First-principles data

Within HSE06, a Zn_Ga-Zn_Ga pair in InGaZnO4 (indium gallium zinc oxide) (space group P2/m) (Ga and Zn ordered in rows, charge -1, spin 1/2, about Cs symmetry, nucleus: Zn with 4 O at 1.96 to 2.00 Å, 2.0 Å from the atom with the most spin) (remark: the isotropic part lacks core polarization) is found to have a principal ⁶⁷Zn hyperfine value (smallest in size) of -16.1 MHz, a principal ⁶⁷Zn hyperfine value (middle in size) of -16.5 MHz and a principal ⁶⁷Zn hyperfine value (largest in size) of -20.1 MHz.
An Al_Zn-Va_Zn pair in wurtzite ZnO (space group P63mc) (charge +1, spin 1, about Cs symmetry, nucleus: Zn with 4 O at 1.94 to 2.00 Å, 2.0 Å from the atom with the most spin, mean of 2 alike, the lower in isotropic coupling's size of 2 such) was studied in HSE06 (remark: the isotropic part lacks core polarization), where its principal ⁶⁷Zn hyperfine value (smallest in size) equals -8.08 MHz, its principal ⁶⁷Zn hyperfine value (middle in size) equals -8.81 MHz and its principal ⁶⁷Zn hyperfine value (largest in size) equals -11.1 MHz.
A Zn_Si-Va_Si pair in Si-I (charge -2, spin 1, about C3v symmetry, nucleus: Zn with 3 Si at 2.38 Å, part of the defect, 3.58 Å from the atom with the most spin) was studied in HSE06 (remark: the isotropic part lacks core polarization), where its principal ⁶⁷Zn hyperfine value (smallest in size) equals -5.96 MHz, its principal ⁶⁷Zn hyperfine value (middle in size) equals -5.96 MHz and its principal ⁶⁷Zn hyperfine value (largest in size) equals -7.53 MHz.
Zn_Ga in wurtzite GaN (space group P63mc) (charge 0, spin 1/2, about Cs symmetry, nucleus: Zn with 4 N at 1.98 to 2.15 Å, part of the defect, 2.15 Å from the atom with the most spin) was studied in HSE06 (remark: the isotropic part lacks core polarization), where its principal ⁶⁷Zn hyperfine value (smallest in size) equals -36.8 MHz, its principal ⁶⁷Zn hyperfine value (middle in size) equals -59.0 MHz and its principal ⁶⁷Zn hyperfine value (largest in size) equals -60.1 MHz.
Within HSE06, Zn on Si's site in beta-Si3N4 (space group P63/m) (charge 0, spin 1, about Cs symmetry, nucleus: Zn with 4 N at 1.89 to 1.99 Å, part of the defect, 1.95 Å from the atom with the most spin) (remark: the isotropic part lacks core polarization) is found to have a principal ⁶⁷Zn hyperfine value (smallest in size) of -16.0 MHz, a principal ⁶⁷Zn hyperfine value (middle in size) of -17.6 MHz and a principal ⁶⁷Zn hyperfine value (largest in size) of -19.2 MHz.